Calculated properties

Task: estimate the SCAN result for CaO2 [Pna21] (remark: doubtful: it includes the strain energy of another functional's geometry).
Answer: formation energy per atom -2.24 eV per atom
Experimentally, CaO2 (I4/mmm) has a formation enthalpy of -157.5 kcal/mol.

Task: estimate the DFT-HSE06 result for Ti2CrCN2 [Immm, no. 71] (remark: doubtful: it includes the strain energy of another functional's geometry).
Answer: formation energy per atom -1.22 eV per atom